Within harmonic transition-state theory on optB88-vdW//rev-vdW-DF2, *CH3CH2OH → *CH3CHOH + *H on CH2CHCH2*-precovered Mo(110), 2.7 CH2CHCH2* nm⁻² (1.12 nm² surface supercell) (remark: the same calculation in rev-vdW-DF2 missed its lab check on clean surfaces' barriers) is found to have a log10 of the forward rate constant in s⁻¹ (200 °C) of 6.2, a log10 of the forward rate constant in s⁻¹ (300 °C) of 7.4, a log10 of the forward rate constant in s⁻¹ (400 °C) of 8.2 and a log10 of the backward rate constant in s⁻¹ (300 °C, per site at unit coverages) of 4.2.
Within harmonic transition-state theory on r²SCAN+rVV10//rev-vdW-DF2, the reaction Rh(EtCp)(chd)* → Rh(cyclo[C(CHCH3)CHCHCHCH])(chd)* + H* on Rh(211) precovered with 11.2 H per nm² (1.78 nm² cell, chd: 1,3-cyclohexadiene) (remark: the same calculation in rev-vdW-DF2 missed its lab check on clean surfaces' barriers; the slab's lower magnetic state isn't used; may be too fast, as any rise to the separated fragments isn't counted) is found to have a log10 of the forward rate constant in s⁻¹ (200 °C) of 8.7, a log10 of the forward rate constant in s⁻¹ (300 °C) of 9.4, a log10 of the forward rate constant in s⁻¹ (400 °C) of 9.9 and a log10 of the reaction probability per collision from the gas (300 °C, if the layer doesn't block it) of 0.0.
Within harmonic transition-state theory on RPBE//rev-vdW-DF2, the decomposition of SiH4* to SiH3* + H* over Ni/Si-terminated NiSi(111) in the presence of preadsorbed atomic chlorine (6.9 atoms/nm²) (1.16 nm² surface supercell) (remark: the reactant is unbound in this method, so this means little) is found to have a log10 of the forward rate constant in s⁻¹ (200 °C) of 8.5, a log10 of the forward rate constant in s⁻¹ (300 °C) of 9.2 and a log10 of the forward rate constant in s⁻¹ (400 °C) of 9.7.
Within harmonic transition-state theory on optB88-vdW//rev-vdW-DF2, cleavage of AlHF* into AlF* + H* on a D0₂₃ ZrAl3(110) slab terminated by Al (remark: the same calculation in rev-vdW-DF2 missed its lab check on barriers) is found to have a log10 of the forward rate constant in s⁻¹ (200 °C) of 9.8, a log10 of the forward rate constant in s⁻¹ (300 °C) of 10.5, a log10 of the forward rate constant in s⁻¹ (400 °C) of 11.0 and a log10 of the backward rate constant in s⁻¹ (300 °C, per site at unit coverages) of 12.2.
Within harmonic transition-state theory on rev-vdW-DF2, N2H4* → NH2NH* + H* on ethylbenzene-precovered Ru(10-15) (1.8 molecules/nm²) (1.69 nm² cell, PhEt: ethylbenzene) (remark: this method missed its lab check on clean surfaces' barriers) is found to have a log10 of the forward rate constant in s⁻¹ (200 °C) of 9.0, a log10 of the forward rate constant in s⁻¹ (300 °C) of 9.7, a log10 of the forward rate constant in s⁻¹ (400 °C) of 10.3 and a log10 of the backward rate constant in s⁻¹ (300 °C, per site at unit coverages) of 1.8.
the reaction Ir(C2H4)2(Cp)* + O* → Ir(cyclo[CCHCHCHCH])(C2H4)2* + OH* on Ir(111) precovered with 7.4 O per nm² (1.61 nm² surface supercell) was studied in harmonic transition-state theory on rev-vdW-DF2 (remark: this method missed its lab check on clean surfaces' barriers; may be too fast, as any rise to the separated fragments isn't counted), where its log10 of the forward rate constant in s⁻¹ (200 °C, per site at unit coverages) equals 6.0, its log10 of the forward rate constant in s⁻¹ (300 °C, per site at unit coverages) equals 7.4 and its log10 of the forward rate constant in s⁻¹ (400 °C, per site at unit coverages) equals 8.3.
Within harmonic transition-state theory on RPBE//rev-vdW-DF2, cleavage of SiH3CH3* into SiH2CH3* + H* on a δ-Ni2Si(100) slab (cell axes b < a < c) terminated by Ni and pre-covered by 13.4 Si per nm² (1.05 nm² surface supercell) (remark: the surface itself rearranges; the reactant is unbound in this method, so this means little) is found to have a log10 of the forward rate constant in s⁻¹ (200 °C) of 5.1, a log10 of the forward rate constant in s⁻¹ (300 °C) of 6.2 and a log10 of the forward rate constant in s⁻¹ (400 °C) of 7.0.
Within harmonic transition-state theory on optB88-vdW//rev-vdW-DF2, MoP(PF3)2* decomposition to Mo(PF3)2* + P* over Mo/N-terminated β-Mo2N(001) (remark: the same calculation in rev-vdW-DF2 missed its lab check on barriers; the saddle has no imaginary mode on a rigid slab) is found to have a log10 of the forward rate constant in s⁻¹ (200 °C) of 12.1, a log10 of the forward rate constant in s⁻¹ (300 °C) of 12.2, a log10 of the forward rate constant in s⁻¹ (400 °C) of 12.3 and a log10 of the backward rate constant in s⁻¹ (300 °C, per site at unit coverages) of 9.8.